Calculated properties

| Compound | Symmetry | System | Method | Remark | Result |
|---|---|---|---|---|---|
| Pb₃Sn₂SeTe₄ | Imm2 | - | HISS | - | theoretical band gap 0.64 eV |
| BaGaBO₃F₂ | P6₃/m | Cd substitutional on Ga (Cd_Ga), on 1 of 6 sublattice sites | DD-RSH-CAM | - | theoretical widest gap near the Fermi level 6.559 eV; theoretical gap between filled and empty levels 0.000 eV; net spin moment of the cell 1 μB; largest spin moment on one atom 0.266 μB |
| SrGeP2O8 | C2/m | Si substituting for P, 1 in 8 | HLE16 | - | net spin moment of the cell 0.999 μB; largest spin moment on one atom 0.719 μB |
| β-GaS | P63/mmc | Ge substituting for S, 1 in 16 | r²SCAN+D3(BJ) | - | substitution energy 3.60 eV |
| RuIr₃ | I4/mmm | Co substitutional on Ir (Co_Ir) (site 2 of 2), on 1 of 24 sublattice sites | GGA-PBEsol | doubtful | substitution energy 0.29 eV |
| Ba2Sr3Ca | Amm2 | - | GGA-PBEsol | - | density 3.075 g/cm³; mean distance to the nearest neighbour 4.135 Å; lattice constant a 6.873 Å; lattice constant b 12.54 Å; lattice constant c 7.239 Å; mean distance from Ba to its 12 nearest neighbours 4.192 Å |
| VWAl (112̄0) surface | P3m1 | d_slab = 8.7 Å | vdW-DF-C09 | - | work function 4.42 eV |
| TiMo₃N₄ | P3m1 | - | SevenNet-l3i5 (machine-learned potential) | - | elastic constant C44 67.99 GPa; Poisson's ratio (Hill average) 0.352 |